When CH3CsN2O (P212121) is calculated with r2SCAN+rVV10, the average on-site IFC (Cs) is 39 N/m, the average on-site IFC (C) is 863 N/m, the average on-site IFC (O) is 379 N/m, the average on-site IFC (N) is 675 N/m and the average on-site IFC (H) is 253 N/m.
We ran r²SCAN on As3H4MnNS6 (R3) and found that its average on-site IFC (N) is 1016 N/m, its average on-site IFC (H) is 255 N/m, its average on-site IFC (Mn) is 70 N/m, its average on-site IFC (As) is 185 N/m and its average on-site IFC (S) is 117 N/m.
When BO5SiY (P3_1) is calculated with r²SCAN, the average on-site IFC (Y) is 188 N/m, the average on-site IFC (Si) is 766 N/m, the average on-site IFC (B) is 512 N/m and the average on-site IFC (O) is 355 N/m.
We ran r²SCAN on CaCdGe (P-62m) and found that its average on-site IFC (Ca) is 70 N/m, its average on-site IFC (Cd) is 64 N/m and its average on-site IFC (Ge) is 89 N/m.
We ran r²SCAN on xenotime-type AsO4Sc and found that its average on-site IFC (Sc) is 212 N/m, its average on-site IFC (As) is 799 N/m and its average on-site IFC (O) is 279 N/m.
When L12 TiIr3 (Pm-3m) is calculated with r²SCAN, the average on-site IFC (Ti) is 156 N/m and the average on-site IFC (Ir) is 239 N/m.
We ran r2SCAN+rVV10 on Al2S2Se (C2/m) and found that its average on-site IFC (Al) is 172 N/m, its average on-site IFC (Se) is 128 N/m and its average on-site IFC (S) is 160 N/m.
We ran r2SCAN+U on Cr3FO12Sr5 (P2_1) and found that its average on-site IFC (Sr) is 108 N/m, its average on-site IFC (Cr) is 740 N/m, its average on-site IFC (O) is 221 N/m and its average on-site IFC (F) is 63 N/m.
When Co(NO3)2·2H2O (P2_1/c) is calculated with r2SCAN+U+rVV10, the average on-site IFC (Co) is 196 N/m, the average on-site IFC (N) is 935 N/m, the average on-site IFC (H) is 277 N/m and the average on-site IFC (O) is 442 N/m.
When AgScSe3Sr (P2_1/m) is calculated with r²SCAN, the average on-site IFC (Ag) is 72 N/m, the average on-site IFC (Sr) is 58 N/m, the average on-site IFC (Sc) is 97 N/m and the average on-site IFC (Se) is 92 N/m.
When LiErS2 (R-3m) is calculated with r²SCAN, the average on-site IFC (Li) is 17 N/m, the average on-site IFC (Er) is 153 N/m and the average on-site IFC (S) is 108 N/m.
When Ba3ZrIr2O9 (P63/mmc) is calculated with r²SCAN, the average on-site IFC (Ba) is 89 N/m, the average on-site IFC (Zr) is 319 N/m, the average on-site IFC (Ir) is 654 N/m and the average on-site IFC (O) is 187 N/m.
When SbB2O4F (P32) is calculated with r²SCAN, the average on-site IFC (Sb) is 230 N/m, the average on-site IFC (B) is 508 N/m, the average on-site IFC (O) is 363 N/m and the average on-site IFC (F) is 208 N/m.
When In2O6SnSr (R-3) is calculated with r²SCAN, the average on-site IFC (Sr) is 104 N/m, the average on-site IFC (In) is 279 N/m, the average on-site IFC (Sn) is 406 N/m and the average on-site IFC (O) is 183 N/m.
We ran r2SCAN+rVV10 on PbSe (Cm) and found that its average on-site IFC (Pb) is 67 N/m and its average on-site IFC (Se) is 70 N/m.
We ran r2SCAN+U on AlO6Sr2W (I4/mmm) and found that its average on-site IFC (Sr) is 108 N/m, its average on-site IFC (Al) is 278 N/m, its average on-site IFC (W) is 607 N/m and its average on-site IFC (O) is 213 N/m.